{"formula": "Y-Pd-Ag compound Y8PdAg2", "sg": "C2/m, No. 12", "xc": "r2SCAN", "Y–Ag nearest-neighbor distance [Å]": 2.87, "Y–Pd nearest-neighbor distance [Å]": 2.95}